Ca2Cu2AsSb in P-6m2, +1.2% biaxial strain in the (10-10) plane by hybrid DFT (HSE06) (remark: doubtful) -> calculated smallest direct gap 0.447 eV
Zn2SSe in P-4m2, No. 115, +1.6% (001) biaxial strain by PET-OMAD-S (machine-learned potential) -> volume 21.0 Å³ per atom